First-principles data

compound & case & method & remark & result \\
\hline
isolated neutral Sb–Os atom pair & zero of energy at infinitely separated atoms, lowest electronic state obtained & scalar-relativistic ωB97M-V & not checked against measurements; lacks spin-orbit coupling, which matters here & V(r = 1.1 Å) 196.5 eV; V(r = 1.2 Å) 127.5 eV; V(r = 1.3 Å) 83.23 eV; V(r = 1.4 Å) 53.78 eV; V(r = 1.5 Å) 34.60 eV; V(r = 1.6 Å) 21.26 eV \\
isolated neutral P–Sr atom pair & zero of energy at infinitely separated atoms, lowest electronic state obtained & scalar-relativistic ωB97M-V & not checked against measurements & V(r = 0.5 Å) 1146.4 eV; V(r = 0.6 Å) 646.5 eV; V(r = 0.7 Å) 398.4 eV; V(r = 0.8 Å) 263.0 eV; V(r = 0.9 Å) 178.2 eV; V(r = 1 Å) 120.0 eV \\
an isolated pair of neutral F and Sn atoms & lowest electronic state found, relative to the separate atoms & scalar-relativistic ωB97M-V & not checked against measurements & V(r = 1.1 Å) 43.37 eV; V(r = 1.2 Å) 23.92 eV; V(r = 1.3 Å) 11.81 eV; V(r = 1.4 Å) 4.418 eV; V(r = 1.5 Å) -0.006 eV; V(r = 1.6 Å) -2.578 eV \\
isolated neutral I–W atom pair & zero of energy at infinitely separated atoms, lowest electronic state obtained & scalar-relativistic LDA & not checked against measurements; lacks spin-orbit coupling, which matters here & V(r = 2 Å) 0.562 eV; V(r = 2.2 Å) -2.474 eV; V(r = 2.4 Å) -3.595 eV \\